Calculated properties

Crystal; Symmetry; System; Theory; Remark; Result
HfTiNi2; -; (11-20) film, about 8 Å thick (on the ordered crystal's own axes), with Pt for the outermost Ni; GGA-PBEsol; -; "mean NN distance 2.530 Å; thickness excluding van der Waals radii 6.479 Å; distance from a substituted site to the nearest host atom in the film 2.579 Å"
V2MoO6; P4_2/mnm; (001)-oriented surface, 8.2 Å thick; r²SCAN; -; "mean NN distance 1.855 Å; separation of the film's two opposite outermost atomic planes 7.046 Å; shortest interatomic distance 1.796 Å"
Rh3Ni; Pm-3m; (111) surface, 8.6 Å film; GGA-PBEsol; -; "mean NN distance 2.588 Å; separation of the film's two opposite outermost atomic planes 6.382 Å; shortest interatomic distance 2.572 Å"
Sc3RhAl3Sn2; -; (10-10) film, about 12 Å thick (on the ordered crystal's own axes), with Er for the outermost Sc; GGA-PBEsol; -; "mean NN distance 2.688 Å; thickness excluding van der Waals radii 10.95 Å; distance from a substituted site to the nearest host atom in the film 2.835 Å"
FeSi2; Fm-3m; (110) surface, 7.6 Å film; r²SCAN; -; "mean NN distance 2.310 Å; separation of the film's two opposite outermost atomic planes 6.002 Å; shortest interatomic distance 2.294 Å"
ZrP2O6F2; P-3m1; sheet, 1 layer; HSE06+D3; -; "mean NN distance 1.561 Å; thickness excluding van der Waals radii 6.281 Å; unit-cell edge length a 5.426 Å"
AsP3; Cm; freestanding sheet, 3L; r2SCAN+D3(BJ); -; "mean NN distance 2.274 Å; thickness excluding van der Waals radii 10.61 Å; mean spacing of neighbouring layers 4.638 Å"
SrCa5S6; C2/m; (010) surface, 12.1 Å film; HSE; -; "mean NN distance 2.776 Å; separation of the film's two opposite outermost atomic planes 10.24 Å; shortest interatomic distance 2.733 Å"
FeAsO4; Pmn21; (100) surface, 11.6 Å film; r²SCAN; not the ground state; "mean NN distance 1.737 Å; separation of the film's two opposite outermost atomic planes 11.20 Å; shortest interatomic distance 1.670 Å"
TiFePt2; I4/mmm; (100) surface, 7.7 Å film; r²SCAN; doubtful; "mean NN distance 2.675 Å; separation of the film's two opposite outermost atomic planes 6.021 Å; shortest interatomic distance 2.646 Å"
HfTiAuCu; P4mm; (110)-oriented surface, 9.3 Å thick; r²SCAN; -; "mean NN distance 2.661 Å; separation of the film's two opposite outermost atomic planes 7.058 Å; shortest interatomic distance 2.624 Å"
HfTa6Mo2; C2/m; (100)-oriented surface, 9.8 Å thick; r²SCAN; -; "mean NN distance 2.717 Å; separation of the film's two opposite outermost atomic planes 8.278 Å; shortest interatomic distance 2.555 Å"
VW2CN2; P-6m2; (11-20)-oriented surface, 5.7 Å thick; r²SCAN; -; "mean NN distance 2.022 Å; separation of the film's two opposite outermost atomic planes 4.165 Å; shortest interatomic distance 1.917 Å"
Mg2PbS3; P-3m1; (11-20)-oriented surface, 5.7 Å thick; HSE; -; "mean NN distance 2.586 Å; separation of the film's two opposite outermost atomic planes 4.143 Å; shortest interatomic distance 2.498 Å"
LuTlPo2; R-3m; (11-20) surface, 8.8 Å film; HSE; -; "mean NN distance 3.110 Å; separation of the film's two opposite outermost atomic planes 7.269 Å; shortest interatomic distance 2.980 Å"
AgAs2; P2_1/c; (001)-oriented surface, 3.9 Å thick; r²SCAN; -; "mean NN distance 2.433 Å; separation of the film's two opposite outermost atomic planes 2.192 Å; shortest interatomic distance 2.363 Å"
Cs2LiFeCl6; Fm-3m; (110)-oriented surface, 14.1 Å thick; HSE; not the ground state; "mean NN distance 2.585 Å; separation of the film's two opposite outermost atomic planes 14.27 Å; shortest interatomic distance 2.255 Å"
Bi3AsS3; P21/m; (010) surface, 8.2 Å film; HSE; -; "mean NN distance 2.603 Å; separation of the film's two opposite outermost atomic planes 6.419 Å; shortest interatomic distance 2.489 Å"
In2GaAs3; Cmc2_1; (100)-oriented surface, 4.1 Å thick; HSE; -; "mean NN distance 2.495 Å; separation of the film's two opposite outermost atomic planes 3.364 Å; shortest interatomic distance 2.403 Å"
In2Ga3As3Sb2; Cm; (010)-oriented surface, 8.5 Å thick; r²SCAN; -; "mean NN distance 2.523 Å; separation of the film's two opposite outermost atomic planes 7.280 Å; shortest interatomic distance 2.425 Å"
TaRh3; -; thin film exposing the (111) face, approximately 11 Å thick, with Zn on the outermost Rh sites; GGA-PBEsol; -; "mean NN distance 2.595 Å; thickness excluding van der Waals radii 9.102 Å; distance from a substituted site to the nearest host atom in the film 2.742 Å"
FeAs4; C2/m; (001)-oriented surface, 9.3 Å thick; GGA-PBEsol; -; "mean NN distance 2.309 Å; separation of the film's two opposite outermost atomic planes 7.712 Å; shortest interatomic distance 2.269 Å"
C54 RuAl2; -; (100)-oriented surface, 5.9 Å thick; r²SCAN; -; "mean NN distance 2.465 Å; separation of the film's two opposite outermost atomic planes 4.673 Å; shortest interatomic distance 2.453 Å"
B3P2As; P3m1; (11-20) surface, 4.9 Å film; r²SCAN; -; "mean NN distance 1.942 Å; separation of the film's two opposite outermost atomic planes 3.835 Å; shortest interatomic distance 1.908 Å"